Computed values

## HfZrPt2Ga4 (Amm2)
rev-vdW-DF2 results
remark: doubtful: it includes the strain energy of another functional's geometry
ΔE_mix vs. Cmcm ZrPtGa2 and Cmcm HfPtGa2: -0.143 meV/atom